First-principles data

amorphous-phase InGaZnO4, In atom (bonded to 5 O; 3.81 Å from the defect) at an O vacancy holding one H (charge -1; as H on metal; the missing O was bonded to 1 In, 1 Ga and 1 Zn; nearest metals In at 1.5 Å, Ga at 1.6 Å, Ga at 2.6 Å, Ga at 3.5 Å and Ga at 3.6 Å); HSE06 on r2SCAN geometries (remark: such values missed their lab check, which had only other elements; a learned potential made the glass; the structure isn't a minimum in HSE06; metals trap two of the electrons, and in HSE06 such forms are almost never as stable as charge +1); quadrupole coupling C_Q of ¹¹⁵In: 288 MHz